First-principles data

clean c-TaN(100) with a distorted structure, surface Ta atom (bonded to 5 N, and to Cl of the adsorbate; 0.6 Å below the adsorbate-free surface's top heavy atom; one of 3 alike) beside reacted SiHCl3 (split into Cl2HSi (on Ta) and Cl (on Ta)), adsorbate coverage of 0.65 per nm² | r2SCAN ΔSCF on r2SCAN+rVV10 geometries (remark: its lab check passed, but had no case like this; the thin slab distorts; the surface is metastable, as it has a lower form; the slab is probably too thin, so it may be 0.4 eV off; its calibration, in a metal, may not carry over; other products may be lower) | Ta 4f7/2 core-level binding energy relative to EF (calibrated against one experimental peak) 24.03 eV
one F atom replacing one O atom in amorphous In-Ga oxide (In:Ga atomic ratio 1:2), Fermi energy set to the CBM, with respect to ½F2 and ½O2 | HSE06 (relaxed in HSE06) (remark: a learned potential made the glass; not checked against measurements; some sites trap no further electrons; some of its traps are shallow in r2SCAN, and may ionise in a larger cell) | site-to-site standard deviation of the formation energy in charge state -1 0.64 eV
mono-F-terminated Si(111), one F per top-layer Si, etch step (*Si)3SiF + H2O(g) + H2O(g) → (*Si)3Si(OH) + HF(g) + H2O(g) (H2O replacing F, with a second H2O as the proton's relay), surface area of 1.15 nm² per cell | HSE06-D3(BJ)//r2SCAN+rVV10 (remark: r2SCAN+rVV10 missed its lab check on barriers) | activation energy Ea, referenced to the adsorbed state 0.36 eV | ETS relative to the separated reactants -0.32 eV | reverse barrier from the adsorbed products 0.18 eV | max_(i<j) (Ej − Ei) along the reaction path, including desorption 0.91 eV
low-density a-InGaZnO4 model with ρ = 4.75 g·cm⁻³, O atom (neighbours Ga at 1.83 Å (which has 4 O), Zn at 1.98 Å (4 O), In at 2.18 Å (3 O); 3.72 Å from the defect) at an O vacancy (charge 0; the missing O was bonded to 3 In; nearest metals In at 1.9 Å, In at 2.0 Å, In at 3.0 Å, Zn at 3.3 Å and In at 3.6 Å), broadening of 1 eV, energy axis shifted so the ZnO peak matches experiment | r2SCAN with half a core hole (remark: not checked against measurements; a learned potential made the glass) | O K-edge XANES peak height (absolute cross section, peak 1 of 4) 1.05 Mb | O K-edge XAS intensity at the top of peak 2 of 4 (as a cross section) 0.99 Mb | absolute height of the 3rd of 4 oxygen K-edge absorption peaks 0.76 Mb | O K-edge NEXAFS peak height (absolute cross section, 4th of 4 peaks) 0.61 Mb
isolated W adatom on Ru(0001) under 3% biaxial tensile strain | DFT (PBEsol) (remark: the same calculation in r2SCAN+rVV10 missed its lab check on metal adatoms) | adsorption energy relative to the free atom (negative = bound) -7.914 eV
reaction Ti(CH3)Cl3* + SiH3* → Ti(CH3)Cl2* + SiH3Cl* on Si-terminated C49-TiSi2(021) (axes a < c < b) | RPBE//rev-vdW-DF2 (remark: the barrier may be too low, as DFT didn't follow the whole path; DFT didn't follow the whole path) | activation energy relative to the separately adsorbed reactants 1.84 eV
Al at the fcc Cu Σ13(431)[-111] STGB, solute coverage of 1.02 nm⁻² | DFT (PBEsol) (remark: the same calculation in r2SCAN missed its lab check) | solute segregation energy from its most stable site in bulk Cu to the most favourable segregation site (negative for exothermic segregation) -0.24 eV
H2O* dissociation to OH* + H* on CH2CHCH2/Mo(110) with 2.7 CH2CHCH2 species/nm², in-plane cell area 1.12 nm² | harmonic transition-state theory on optB88-vdW//rev-vdW-DF2 (remark: the same calculation in rev-vdW-DF2 missed its lab check on clean surfaces' barriers; any barrier to entering the layer is left out) | log₁₀ of the reaction probability per gas-surface collision at 300 °C, without blocking by the layer -0.3